Simulation summary

crystal, space group, system, method, remark, E_surf [J m⁻²]
LiZnVS4, I-4, (001) surface, r2SCAN+rVV10, -, 0.39
ZnSc2Ga2O7, R3m, (10-14) surface, r²SCAN, -, 1.38
Cs2YbCl4(112) surface, I4/mmm, -, r2SCAN+rVV10, may be polar, 0.51
Dy3Cu4Ge4, Immm, (001) surface, r²SCAN, -, 1.60
HfGeSe(001) surface, P4/nmm, -, r2SCAN+rVV10, -, 0.49
LaCuC, P42/mmc, (101) surface, r²SCAN, -, 1.28
Cu2CdI4(102) surface, I-42m, -, r2SCAN+rVV10, -, 0.27
ZrCuGa(0001) surface, P6_3/mmc, -, r²SCAN, -, 1.85
AcPt(111) surface, Cmcm, -, GGA-PBE, -, 0.72
BiTh2N2(105) surface, I4/mmm, -, GGA-PBE, -, 0.90
La2AsTe, P4/mmm, (110) surface, GGA-PBE, -, 0.43
LiNi2P2(100) surface, I4/mmm, ISPIN = 1, GGA-PBE, -, 0.98
KAu3Sn3(001) surface, Pmmn, -, r²SCAN, -, 0.44
MgICl, P-3m1, (10-11) surface, r2SCAN+rVV10, -, 0.21
Pt2Cu(101) surface, I4/mmm, -, GGA-PBE, -, 1.72
SrBeSi(10-11) surface, P6_3/mmc, -, GGA-PBE, -, 1.00
PtGeP, Pbca, (010) surface, r2SCAN+rVV10, -, 1.57
TlLaTeSe, P3m1, (01-13) surface, r2SCAN+rVV10, -, 0.42
CsPt2Ge(0001) surface, R-3m, -, GGA-PBE, -, 0.28
LiAlS2(11-21) surface, P3m1, -, r2SCAN+rVV10, -, 0.49
Hf3Nb2B6(010) surface, Cmmm, -, r²SCAN, -, 2.74
AcRuSi3(100) surface, I4mm, -, r²SCAN, -, 1.26
GaZrSe(101) surface, Pnma, -, r2SCAN+rVV10, -, 1.04
YNbN2Br2(010) surface, P2/c, -, r2SCAN+rVV10, -, 0.11